Calculations on the reaction CHC* → CH* + C* on Al-terminated D023-ZrAl3(110) with optB88-vdW//rev-vdW-DF2 (remark: not checked against measurements) yield a reaction energy for separately adsorbed reactants and products of -0.14 eV. With rev-vdW-DF2, we obtain for the reaction Hf(NH3)CpCl* → Hf(NH3)(Cp)* + Cl* on Hf/N-terminated HfN(100) (remark: this method puts whole depositions too far uphill) a reaction energy for separately adsorbed reactants and products of 0.38 eV. With rev-vdW-DF2, we obtain for the step in which adsorbed CHC(CF3)O and adsorbed O react to give adsorbed CC(CF3)O and adsorbed OH on Ir(100) (remark: not checked against measurements) a reaction energy for separately adsorbed reactants and products of 0.22 eV. With rev-vdW-DF2, we obtain for the reaction CH3CH2I* → CH3CHI* + H* on Ru(0001) precovered with 1.3 dmpd per nm² (1.59 nm² cell, dmpd: 2,4-dimethylpentadienyl) (remark: not checked against measurements) a reaction energy for separately adsorbed reactants and products of 0.00 eV. Calculations on the reaction CH3Cl* → CH3* + Cl* on Al-terminated NiAl(100) with optB88-vdW//rev-vdW-DF2 (remark: not checked against measurements) yield a reaction energy for separately adsorbed reactants and products of -2.73 eV. With optB88-vdW//rev-vdW-DF2, we obtain for decomposition of Hf(CH3NCH2)* to Hf* + CH3NCH2* on Si-terminated HfSi(210), axes b < c < a (remark: this method puts whole depositions too far uphill) a reaction energy for separately adsorbed reactants and products of 1.11 eV. With rev-vdW-DF2//r2SCAN+rVV10, we obtain for the etch step (*Si)2(*SiH)Si(NH2) + HCl(g) → (*Si)2SiCl(NH2) + *SiH2 (HCl breaking the Si-Si dimer bond) on Si(100)-(2×1), with one NH2 and one H on each dimer, and every NH2 on the same side of the row (1.18 nm² cell) (remark: not checked against measurements) a product energy relative to the separated reactants of -1.02 eV. With RPBE//r2SCAN+rVV10, we obtain for the reaction O-H* + (O)2Zr(NEtMe)2* → (O)3Zr(NEtMe)* + HNEtMe (later ligand exchange; following O-H* + Zr(NEtMe)4 → O-Zr(NEtMe)3* + HNEtMe and then O-H* + O-Zr(NEtMe)3* → (O)2Zr(NEtMe)2* + HNEtMe; the grafted Zr is bonded to two O of the surface) on amorphous SiO2 with a surface OH density of 4.1 nm⁻² (1.45 nm² surface cell) (remark: not checked against measurements; may be largely strain; one patch of a glass that a learned potential made) an energy of reaction including desorption of the gaseous product of -0.29 eV, a ΔE_r to the adsorbed state, before desorption of -0.34 eV and a volatile by-product desorption energy of 0.05 eV.